Calculated properties

r2SCAN meta-GGA run on scandium nickel silicide Sc6Ni2Si in Immm, no. 71 finished: calculated electronic band gap = 0.00 eV